Ru$_{2}$Co$_{2}$NiRh in Pmm2 was studied in PBEsol, where its near-Fermi-level density of states (DOS, window half-width ≈ 0.4 eV) equals 1.331 states/eV per atom, its spin polarization near E$_{F}$ equals -19.33 %, its maximum local spin moment equals 1.540 μB and its energy of mixing ΔE$_{mix}$ (reference states: RuCoNi and RuCoRh, both in space group Pmm2) equals 8.539 meV atom⁻¹. LaNi$_{2}$Al$_{3}$ in P6/mmm was studied in PBEsol, where its near-Fermi-level density of states (DOS, window half-width ≈ 0.4 eV) equals 0.642 states/eV per atom. Within SCAN+rVV10, Cu$_{3}$Zn in I4/mmm is found to have a near-Fermi-level density of states (DOS, window half-width ≈ 0.4 eV) of 0.267 states/eV per atom. Within LDA, the neutral U self-interstitial in rock-salt uranium monoarsenide (cell size N$_{atoms}$ = 32) is found to have a near-Fermi-level density of states (DOS, window half-width ≈ 0.4 eV) of 2.893 states/eV per atom, a spin polarization near E$_{F}$ of 55.82 %, a total spin magnetic moment of the cell of 26.46 μB and a maximum local spin moment of 1.776 μB.